When amorphous germanium-silicon-antimony-tellurium (39 at.% Ge, 11 at.% Si, 6 at.% Sb and 44 at.% Te) is calculated with r2SCAN+rVV10 (remark: a learned potential made the glass), the density is 5.209 g/cm³, the Young's modulus is 31.9 GPa, the mean coordination is 3.09, the mean bond length is 2.626 Å and the formation energy is 0.0788 eV/atom. We ran r2SCAN+rVV10 on amorphous Ge10Te48Se42 (remark: a learned potential made the glass) and found that its density is 5.019 g/cm³, its Young's modulus is 16.8 GPa, its mean coordination is 2.28, its mean bond length is 2.578 Å and its formation energy is 0.0105 eV/atom. When amorphous nickel-zirconium-aluminum-silicon (59 at.% Ni, 16 at.% Zr, 7 at.% Al and 18 at.% Si) is calculated with r2SCAN (remark: a learned potential made the glass), the density is 7.269 g/cm³, the mean coordination is 11.9, the mean bond length is 2.615 Å and the formation energy is -0.496 eV/atom. When amorphous Al-Hf-Lu-O (cation ratio Al:Hf:Lu = 42:30:28) is calculated with r2SCAN+rVV10 (remark: a learned potential made the glass), the density is 7.109 g/cm³, the Young's modulus is 133 GPa, the mean coordination of the cations is 5.48, the mean bond length is 2.041 Å and the formation energy is -3.54 eV/atom. We ran r2SCAN+rVV10 on amorphous Si₂₆.₃Al₁₂.₉O₃₈.₃N₂₂.₅ (remark: a learned potential made the glass) and found that its density is 2.854 g/cm³, its Young's modulus is 154 GPa, its mean coordination of the cations is 4.13, its mean bond length is 1.732 Å and its formation energy is -2.25 eV/atom. When amorphous Si66Al34 oxide is calculated with r2SCAN+rVV10 (remark: a learned potential made the glass), the density is 2.376 g/cm³, the Young's modulus is 80.8 GPa, the mean coordination of the cations is 4.01, the mean bond length is 1.667 Å and the formation energy is -2.99 eV/atom. We ran r2SCAN on amorphous Fe82B13Ta5 (remark: a learned potential made the glass) and found that its density is 8.216 g/cm³, its mean coordination is 12.4, its mean bond length is 2.530 Å and its formation energy is 0.0705 eV/atom. When amorphous Co₄Y is calculated with r2SCAN (remark: a learned potential made the glass), the density is 7.372 g/cm³, the mean coordination is 12.0, the mean bond length is 2.718 Å and the formation energy is 0.0169 eV/atom.